First-principles data

HfSe2S (P21/m) / r²SCAN / net moment 0.0 μB per atom
Mg3Ni2Ga (Fd-3m) / r²SCAN / net moment 0.0 μB per atom
Zr48GeSi15 (P1) / r²SCAN / net moment 0.0 μB per atom
Mn2FeCo (F-43m) / r²SCAN (remark: the magnetic order is undecided) / net moment 1.1 μB per atom
TaPd (P4/nmm) / PBEsol / net moment 0.0 μB per atom
TmPt2B (P6_222) / r²SCAN (remark: 4f moments left out) / net moment 0.0 μB per atom
Sr2Hf7O16 (R-3) / r2SCAN+rVV10 / net moment 0.0 μB per atom
ReTeSe (F-43m) / r²SCAN / net moment 0.0 μB per atom